With r²SCAN ΔSCF, we obtain for a Zn atom (with a share of the trapped electrons; neighbours O at 1.95 and 1.97 Å; H at 1.61 Å; nearest metal In at 2.63 Å; 1.61 Å from the defect) at an O vacancy holding one H (charge -1; as H on metal; the missing O was bonded to 2 In and 2 Zn; nearest metals Zn at 1.8 Å, Zn at 2.0 Å, In at 2.1 Å, In at 2.6 Å and Zn at 3.8 Å) in InGaZnO4 in the amorphous state (remark: not checked against measurements; a learned potential made the glass; it may ionize in a larger cell; metals trap two of the electrons, and in HSE06 such forms are almost never as stable as charge +1; without the cell's charged background, about 0.2 eV higher per unit of positive charge) a core-level Zn 2p binding-energy shift (relative to its element's mean in the defect-free film) of 0.05 eV.
Calculations on the gas-phase dissociation Cr(CO)4(NCMe)⁻ (rearranged) → Cr(CO)3(NCMe)⁻ + CO (NCMe: acetonitrile) with ωB97M-V//ωB97X-D3(BJ) (remark: not checked against measurements; the double hybrid and the other functionals disagree; the ion may have a lower form) yield a dissociation energy at 0 K of 0.80 eV.
With r²SCAN+rVV10, we obtain for the reaction HF(g) → HF(surface, split or whole) on GaN(10-10) with one OH on each top Ga and one H on each top N, after adsorption of 4.1 HF per nm² (lateral cell area of 0.99 nm²) (remark: not checked against measurements; a rebuilt layer, which a real surface needn't reach) a mean reaction energy (from zero up to this coverage) of -1.26 eV and a mean reaction energy (from 2.0 per nm² up to this coverage) of -1.37 eV.
With PBEsol ΔSCF on r²SCAN+rVV10 geometries, we obtain for a surface Ru atom (bonded to 9 Ru, and to O and C of the adsorbate; level with the adsorbate-free surface's top heavy atom; one of 2 alike) beside intact adsorbed Co(CO)3(NO) on adsorbate-free Ru(0001) (adsorption density 0.99 nm⁻²) (remark: its lab check passed, but had no case like this; partly dissociated, with a bond stretched by over 18%) a core-level Ru 3d5/2 binding energy (from the Fermi level, calibrated to one measured line) of 279.83 eV and a core-level Ru 3d5/2 binding-energy shift (relative to the substrate's own line) of -0.17 eV.
Calculations on a single V adatom on W(100) with transition-state theory on r²SCAN+rVV10 (remark: this method missed its lab check on barriers; the program warned about an electronic state; the slab's magnetism may be an artefact) yield a rate per path of hopping in the second easiest direction (25 °C) of 2.6e-15 s⁻¹, a rate per path of hopping in the second easiest direction (100 °C) of 9.2e-10 s⁻¹, a rate per path of hopping in the second easiest direction (250 °C) of 0.0020 s⁻¹ and a rate per path of hopping in the second easiest direction (400 °C) of 6.6 s⁻¹.
Calculations on Ir substituting for Ba in rhombohedral barium titanate with DD-RSH-CAM (remark: a further charge may be stable; the carriers may be the host's own; a charge may not be stable) yield a highest stable charge of 7 e.
With r2SCAN, we obtain for an O atom (bonded to 4 In at 2.13 to 2.24 Å) in In2O3 in the amorphous state (pristine, quenched model 6) (remark: such values missed their lab check; a learned potential made the glass) a quadrupole coupling C_Q of ¹⁷O of -3.07 MHz and a field-gradient asymmetry η of 0.35.
Calculations on HF2⁻-mediated Ta–O bond scission in the Ta2O5 model cluster TaO(OH)2-OTaO(OH)2 in water (etchant at 1 mol/L, no additional explicit waters, path with prior binding of the new group to the metal) with ωB97M-V/SMD//B3LYP-D4 (remark: this method missed its lab check; includes the metal's uptake of water; the metal may hold too few waters; with so few waters the separated reactants lie too high, so the etchant seems too reactive; forms with a further bridge, which can be much lower, were left out) yield a Gibbs energy of the reactant complex relative to the separated reactants (25 °C) of 0.5 kJ/mol, a Gibbs energy of the first transition state relative to the separated reactants (Ta-F forms and H transfer, 25 °C) of 9.9 kJ/mol, a Gibbs energy of the first intermediate relative to the separated reactants (with the bond whole and a new group other than water on the metal, 25 °C) of -50.5 kJ/mol, a Gibbs energy of the second intermediate relative to the separated reactants (with the bond whole and a new group other than water on the metal, 25 °C) of -115.3 kJ/mol and a Gibbs energy of the product complex relative to the separated reactants (25 °C) of -64.3 kJ/mol.
Calculations on a shorted capacitor of polar (Pca21) HfO2 (111) between Ru(0001) electrodes (6 cation planes thick, hcp Ru strained to fit the film, abrupt single-domain model, polarization counted from cubic fluorite, with 1/2 N added for each outermost cation at its top interface, polarized toward the top interface, at the interface that the polarization points away from) with r²SCAN+rVV10 (remark: not checked against measurements) yield an areal density of contacts from the film's O to the electrode's Ru of 11.1 per nm², a shortest length of contacts from the film's O to the electrode's Ru of 1.98 Å, a mean length of contacts from the film's O to the electrode's Ru of 2.20 Å, an areal density of contacts from the film's Hf to the electrode's Ru of 33.4 per nm², a shortest length of contacts from the film's Hf to the electrode's Ru of 2.98 Å and a mean length of contacts from the film's Hf to the electrode's Ru of 3.44 Å.
Calculations on the reaction Se-Se + H2O → Se-OH + H-Se of one molecule with one Se-Se bond in As2Se3 in the amorphous state (bond with the minimum transition-state energy among those sampled) with PBE0-D3(BJ) on r²SCAN+rVV10 geometries (remark: barely checked against measurements; a learned potential made the glass; probably about 0.2 eV too low, to judge by coupled cluster on molecules) yield an activation barrier (from the molecule's lowest state beside the bond) of 1.40 eV.
With HISS, we obtain for a Si-on-Hf antisite defect in hafnon (hafnium silicate) (μ_tot(q = 0) = 0 μB, μ_tot(q = -1) = 1 μB) (remark: from an extrapolated curve; such barriers missed their lab check, and real ones can be far lower) a classical capture barrier from the configuration-coordinate curves (electron capture at charge 0) of 0.00 eV.
Calculations on a Ga atom (bonded to 4 O; 3.94 Å from the defect) at an O vacancy (charge 0; the missing O was bonded to 2 Ga and 1 Zn; nearest metals Ga at 1.6 Å, Zn at 1.7 Å, Ga at 2.8 Å, Zn at 3.0 Å and Ga at 3.2 Å) in amorphous Ga-Zn oxide (Ga:Zn = 1:1) with r2SCAN (remark: not checked against measurements; a learned potential made the glass; with the core hole its sign may differ) yield an initial-state Ga 1s binding-energy shift (relative to its element's mean in the defect-free film) of -0.09 eV and an initial-state Ga 1s binding-energy shift (relative to the same atom without the defect) of -0.13 eV.
With optB86b-vdW on r²SCAN geometries, we obtain for In on Al's site in ScAl (space group Pm-3m) (remark: not checked against measurements) a solution energy (against bulk In and bulk Al) of 0.21 eV.
Calculations on SiHCl3* → SiHCl2* + Cl* on Ru/Si-terminated RuSi(110) (CsCl-type) with 12.3 O per nm² already adsorbed (simulation cell of 0.97 nm² in the surface plane) with r²SCAN+rVV10//rev-vdW-DF2 (remark: the same calculation in rev-vdW-DF2 missed its lab check on clean surfaces' barriers; the surface itself rearranges; the layer rearranges into a lower form than its reference; the layer has a lower arrangement that the search missed; the barrier may be too high, as the path starts above the reactants' lowest state; counts from the reactant's rearranged layer; the top may be too high, as its layer is in a higher form than the reactant's; the search may have missed a lower arrangement of the layer; may include a further rebuilding of the surface) yield an activation barrier from the adsorbed reactant of 3.15 eV.
Calculations on Mg substituting for Hf complexed with N substituting for O in o-hafnium oxide (space group Pca21) (charge +2, spin 1/2, on the O site with 3 Hf at a mean 2.10 Å, about C1 symmetry, nucleus: O with 1 N at 1.34 Å, 1 Mg at 2.09 Å and 2 Hf at 2.39 to 2.83 Å, 1.34 Å from the atom with the most spin) with HSE06 (remark: the electron may be partly the host's own) yield an isotropic ¹⁷O hyperfine coupling a of -22.5 MHz, an axial ¹⁷O hyperfine coupling b (A∥ = a + 2b) of -36.6 MHz, a quadrupole coupling eQVzz/h of ¹⁷O of -12.4 MHz, a field-gradient asymmetry η of 0.39, a net spin on the atom (in its Voronoi cell) of 0.196 electrons and a net s spin on the atom (in its PAW sphere) of 0.004 electrons.
With r²SCAN ΔSCF on r²SCAN+rVV10 geometries, we obtain for a C atom (in C12H21O5Ti; bonded to O and 3 C; one of 2 alike) of the adsorbed product of the step O-Ti(C5Me5)(OMe)2* + O3 → O-Ti(OMe)2(C5Me5O3)* (earlier: Ti(C5Me5)(OMe)3 binds at O-H and loses OMe as MeOH) on OH-terminated α-cristobalite SiO2(101) bearing 4.9 single Si–OH groups per square nanometer (adsorption density 0.61 nm⁻²) (remark: not checked against measurements; the product may have lower forms) a core-level C 1s binding-energy shift (relative to C bonded to 3 C and Ti in gaseous Ti(C5Me5)(OMe)3) of 2.34 eV, an initial-state part of the C 1s shift (relative to C bonded to 3 C and Ti in gaseous Ti(C5Me5)(OMe)3) of 2.52 eV and a final-state (screening) part of the C 1s shift (relative to C bonded to 3 C and Ti in gaseous Ti(C5Me5)(OMe)3) of -0.18 eV.
With DD-PBE0 on HSE06 geometries, we obtain for Ge substituting for Al complexed with Zr substituting for Al in wurtzite aluminum nitride (space group P63mc) (net charge +1, electron spin 1/2, roughly Cs local symmetry) (remark: this charge is never the stable one) a net spin on all the Al atoms of 0.15 electrons, a net spin on all the Ge atoms of 0.02 electrons, a net spin on all the N atoms of 0.23 electrons and a net spin on all the Zr atoms of 0.60 electrons.
Calculations on the reaction Si-H* + AlCl3 → Si-Cl* + AlHCl2 (ligand's swap with surface hydrogen) on H-terminated Si(100)-(2×1) with one H per dimer atom (periodic cell with a 1.18 nm² cross section) with r²SCAN+rVV10 yield a Si-Cl distance at the transition state (a bond that the reaction forms) of 2.52 Å, a Al-H distance at the transition state (a bond that the reaction forms) of 1.66 Å, a Si-H distance at the transition state (a bond that the reaction breaks) of 1.82 Å and a Al-Cl distance at the transition state (a bond that the reaction breaks) of 2.20 Å.
Calculations on CH3CH2CH3 adsorbed on Ir(100) with optB88-vdW//rev-vdW-DF2 (remark: the same calculation in rev-vdW-DF2 missed its lab check) yield an adsorption energy (negative if bound) of -0.51 eV and a formation energy (against CH4(g) and H2(g)) of 0.82 eV.
Calculations on P on Si's site next to P on Si's site in beta-Si3N4 (space group P63/m) (net spin 1 μB at charge +1 and 0 μB at charge 0, in a metastable form at charge +1) with HSE06 + one-dimensional multiphonon theory (remark: it has rearranged away from the named sites; one charge is never the lowest (negative U); from an extrapolated curve; other routes probably dominate; depends on where the coupling is taken; such values missed their lab check badly, and real capture can be far faster) yield a direct multiphonon capture cross-section at 300 K (electron capture at charge +1) of 2.5e-21 cm², a direct multiphonon capture cross-section at 150 K (electron capture at charge +1) of 3.6e-22 cm², a direct multiphonon capture cross-section at 450 K (electron capture at charge +1) of 2.7e-20 cm², a direct multiphonon capture coefficient at 300 K (electron capture at charge +1) of 3.5e-14 cm³/s and an activation energy of the capture cross-section near 300 K (electron capture at charge +1) of 0.13 eV.
With RPBE//rev-vdW-DF2, we obtain for H transfer from adsorbed cyclo[CH2CH2CH2CHCHCH] to the Pt(111) surface to form adsorbed chd (chd: 1,3-cyclohexadiene) (remark: not checked against measurements) a reaction energy (each species adsorbed separately) of 0.07 eV.
Calculations on the etch step H(g) → H (on the site's neighbour Ge), with the surface's Ge-Ge parted (the first reaction of H• near the Si-Ge back bond of (*Ge)(*GeF)(*Si)SiF) on F/Si0.5Ge0.5(100)-(2×1) at a coverage of one F on each dimer atom (near the site: one Ge that starts bonded to Si at 2.39, Ge at 2.44, Ge at 2.44 and Ge at 2.45 Å, 1.22 nm² cell) with rev-vdW-DF2//r²SCAN+rVV10 (remark: not checked against measurements; one random arrangement of the alloy) yield a reaction energy (from the separated reactants to the product) of -1.25 eV.
Calculations on the second transition state in the aqueous cleavage of the Si-Si bond of SiH(SiH3)(OH)-SiH3 (a cluster model of silicon) by water (helped by NH3) (3 further explicit waters, etchant at 1 mol/L, associative path; at this point: Si-Si breaks) with ωB97M-V/SMD//B3LYP-D4 yield a Si-Si Wiberg bond order (bond to the leaving group) of 0.28, an intrinsic atomic orbital charge on the central Si of 1.11 e and an intrinsic atomic orbital charge on the leaving Si of -0.20 e.
With HSE06 + transition-state theory with r²SCAN prefactors, we obtain for H interstitial defect in amorphous Ga2O3 (number of atoms: 180, sample index: 8) (remark: a learned potential made the glass; the activation energy is too high, to judge by measurements) a log10 of the defect's diffusivity in cm²/s (charge +1, at 100 °C) of -17.7, a log10 of the defect's diffusivity in cm²/s (charge +1, at 200 °C) of -14.3, a log10 of the defect's diffusivity in cm²/s (charge +1, at 300 °C) of -12.1 and a log10 of the defect's diffusivity in cm²/s (charge +1, at 400 °C) of -10.7.